First-principles data

GeSi2 (P-3m1), neutral germanium-site vacancy, in-plane biaxial strain of +1%, (0001) orientation (pseudocubic {111}), 24-atom simulation cell, Si-rich growth conditions by PBEsol (remark: doubtful) → defect formation energy 3.25 eV
KLaTi2O6 (Cm), neutral O vacancy (site 1 of 4), 30-atom cell, from the pure elements by SevenNet-l3i5 (machine-learned potential) → defect formation energy 4.75 eV